DFT results

DFT (r2SCAN) run on α-quartz O2Si, pair made of fluorine at an interstitial site and a tin dopant on a silicon site (F_i–Sn_Si), defect charge of -1 (remark: such values missed their lab check) finished: initial-state chemical shift of the oxygen 1s binding energy, referenced to the perfect lattice, for the atom with the higher value of 2 distinct kinds lying 3.0 Å from the centre of the defect = -1.05 eV, initial-state ΔEB(O 1s), defective minus perfect crystal, for a single atom 3.1 Å from the defect centre (lower signed value of 2 site types there) = -0.91 eV, initial-state chemical shift of the oxygen 1s binding energy, referenced to the perfect lattice, for the atom with the higher value of 2 distinct kinds lying 3.1 Å from the centre of the defect = -0.70 eV, O 1s binding energy shift relative to defect-free bulk in the initial-state approximation (single atom 3.2 Å from the defect centre) = -0.96 eV, Si 2p binding energy shift relative to defect-free bulk in the initial-state approximation (single atom 3.3 Å from the defect centre) = -0.77 eV, O 1s binding energy shift relative to defect-free bulk in the initial-state approximation (single atom 3.4 Å from the defect centre) = -0.78 eV